DFT results

[TASK] KIn3As2Te2 [P-4m2] (remark: doubtful): direction-averaged hole mass m_h (harmonic mean) = 1.177 m_0
[r2SCAN meta-GGA] InC3O6H3 [R3m] (remark: doubtful): direction-averaged hole mass m_h (harmonic mean) = 1.617 m_0
[r2SCAN+D4] SrCuO6I [P312] (remark: doubtful): direction-averaged hole mass m_h (harmonic mean) = 4.291 m_0
[MVS] RbPbSbCl6 [P312]: direction-averaged hole mass m_h (harmonic mean) = 3.355 m_0
[optB86b-vdW] NaBr3 (sodium tribromide) [P-1] (remark: doubtful): direction-averaged hole mass m_h (harmonic mean) = 4.019 m_0
[HSE06 hybrid DFT] CsRbH2I4 [I422] (remark: doubtful): direction-averaged hole mass m_h (harmonic mean) = 0.963 m_0
[rMGGAC] InSeF [P63mc]: direction-averaged hole mass m_h (harmonic mean) = 0.334 m_0
[mBJ] LiCuS [F-43m]: direction-averaged hole mass m_h (harmonic mean) = 0.833 m_0
[r2SCAN meta-GGA] Ca2NF (calcium nitride fluoride) [Fd-3m] (remark: doubtful): direction-averaged hole mass m_h (harmonic mean) = 2.996 m_0
[N12] FrRbK2OI2 [I4mm] (remark: doubtful): direction-averaged hole mass m_h (harmonic mean) = 2.203 m_0
[DFT-LDA] MgZn5TeSSe4 [Cm]: direction-averaged hole mass m_h (harmonic mean) = 0.377 m_0, excess enthalpy over a mechanical mixture of Cm MgZn5S2Se4 and Cm MgZn5Te2Se4 = 19.81 meV per atom
[r2SCAN meta-GGA] Fr5HCl4 [I4/m] (remark: doubtful): direction-averaged hole mass m_h (harmonic mean) = 2.493 m_0